Computed values

r2SCAN meta-GGA gives Al2SSeTe (Cm, monoclinic) (on the lattice of Ga2SSeTe) an elastic-constant Debye temperature T<sub>D</sub> of 259.5 K. SevenNet-l3i5 (machine-learned potential) predicts that MnRuPt<sub>6</sub> (Fm-3m) has an elastic-constant Debye temperature T<sub>D</sub> of 275.6 K. r2SCAN meta-GGA gives KCs3I4 (Cmmm) an elastic-constant Debye temperature T<sub>D</sub> of 100.7 K. GGA-PBEsol predicts that K<sub>2</sub>YBiS<sub>4</sub> (P2/m) has an elastic-constant Debye temperature T<sub>D</sub> of 288.9 K. r2SCAN meta-GGA predicts that Sr<sub>5</sub>PbSe<sub>6</sub> (P-31m) has an elastic-constant Debye temperature T<sub>D</sub> of 242.9 K. r2SCAN meta-GGA predicts that MoCoSi (Pnma) has an elastic-constant Debye temperature T<sub>D</sub> of 573.7 K. GGA-PBEsol predicts that NbIr<sub>2</sub>Co (Amm2) has an elastic-constant Debye temperature T<sub>D</sub> of 449.1 K. r2SCAN meta-GGA predicts that SrCaS<sub>4</sub> (C2/m) has an elastic-constant Debye temperature T<sub>D</sub> of 251.1 K. HSE06 hybrid DFT predicts that Cs<sub>4</sub>Au<sub>2</sub>PAs (Amm2) has an elastic-constant Debye temperature T<sub>D</sub> of 94.24 K. GGA-PBEsol gives Nb<sub>3</sub>InN (Cmcm) an elastic-constant Debye temperature T<sub>D</sub> of 352.8 K. HSE06 hybrid DFT gives Al<sub>3</sub>B<sub>3</sub>Sb<sub>4</sub>As<sub>2</sub> (P3m1) an elastic-constant Debye temperature T<sub>D</sub> of 377.3 K. HSE06 hybrid DFT gives Ta5Nb3N6 (C2/m) an elastic-constant Debye temperature T<sub>D</sub> of 551.6 K. MACE-MPA-0 (machine-learned potential) predicts that MnPd4Ni (P-1) has an elastic-constant Debye temperature T<sub>D</sub> of 302.4 K. r2SCAN meta-GGA gives RuCu5 (Cmmm) (at 5 GPa) an elastic-constant Debye temperature T<sub>D</sub> of 357.2 K. MACE-MPA-0 (machine-learned potential) gives Al5NPAs3 (Imm2) an elastic-constant Debye temperature T<sub>D</sub> of 385.7 K. GGA-PBEsol gives TaRhNi<sub>2</sub> (P4/mmm) an elastic-constant Debye temperature T<sub>D</sub> of 445.9 K. DFT-LDA predicts that BaAuSeF (P4/nmm) has an elastic-constant Debye temperature T<sub>D</sub> of 199.2 K. GGA-PBEsol predicts that Li2HgSiS2Se2 (Fmm2) has an elastic-constant Debye temperature T<sub>D</sub> of 227.4 K. r2SCAN meta-GGA predicts that Au<sub>2</sub>Ag<sub>6</sub>P (Immm) has an elastic-constant Debye temperature T<sub>D</sub> of 186.5 K. r2SCAN meta-GGA predicts that ScInPbI<sub>6</sub> (P312) has an elastic-constant Debye temperature T<sub>D</sub> of 95.52 K. GGA-PBEsol gives SrRuAl<sub>2</sub> (Cmcm) an elastic-constant Debye temperature T<sub>D</sub> of 293.6 K. GGA-PBEsol predicts that FrMnAs (P4/nmm) has an elastic-constant Debye temperature T<sub>D</sub> of 107.0 K. vdW-DF3-opt2 gives K2BrI (P4/mmm) an elastic-constant Debye temperature T<sub>D</sub> of 155.8 K. r2SCAN meta-GGA predicts that CaCu<sub>2</sub>Ga (R-3m) has an elastic-constant Debye temperature T<sub>D</sub> of 314.6 K. r2SCAN meta-GGA predicts that NbRuGe (P-6m2) has an elastic-constant Debye temperature T<sub>D</sub> of 411.6 K. GGA-PBEsol predicts that Na<sub>2</sub>GaBO<sub>4</sub> (I-4) has an elastic-constant Debye temperature T<sub>D</sub> of 548.1 K. GGA-PBEsol predicts that rhombohedral RbK2Cu3Bi2 intermetallic (R-3m, no. 166) has an elastic-constant Debye temperature T<sub>D</sub> of 153.8 K. r2SCAN meta-GGA predicts that BaAg<sub>2</sub> (Imma) (cell parameters taken from BaZn<sub>2</sub>) has an elastic-constant Debye temperature T<sub>D</sub> of 170.3 K. PBEsol+U+SOC predicts that CuAl<sub>3</sub>P<sub>2</sub>Te<sub>2</sub> (P-4m2) has an elastic-constant Debye temperature T<sub>D</sub> of 325.8 K. r2SCAN meta-GGA predicts that AlAsO<sub>4</sub> (C222<sub>1</sub>) (cell parameters taken from GaAsO<sub>4</sub>) has an elastic-constant Debye temperature T<sub>D</sub> of 373.2 K. GGA-PBEsol gives ZnLuAlTe<sub>4</sub> (I-4) an elastic-constant Debye temperature T<sub>D</sub> of 121.1 K. PET-MAD-S 1.6 (machine-learned potential) gives AgPd<sub>2</sub>Zn (P4/mmm) (Cmmm starting structure) an elastic-constant Debye temperature T<sub>D</sub> of 239.0 K.